Computed values

ZrTi₂Pd₅ [P4/mmm]; HSE06; computed band gap: 0.00 eV